{"compound": "reaction Co(CH2CHCH2)* → Co* + CH2CHCH2* on Co/Si-terminated CoSi(100) precovered with 8.5 SiCl per nm²", "system": "slab cell with a surface area of 1.17 nm²", "method": "harmonic transition-state theory on r2SCAN+rVV10//rev-vdW-DF2", "remark": "the same calculation in rev-vdW-DF2 missed its lab check on clean surfaces' barriers; the layer rearranges into a higher form than its reference, and a lower one may exist; the energy of spin polarization is rev-vdW-DF2's; the program warned about an electronic state; an adsorbed state may be short-lived; the search may have missed a lower arrangement of the layer; a lower path may have been missed; no saddle, and the path may rise further; the slab's lower magnetic state isn't used", "log₁₀(k_−1/s⁻¹), reverse step, per site with θ = 1 for each reacting adsorbate, T = 300 °C": 3.8}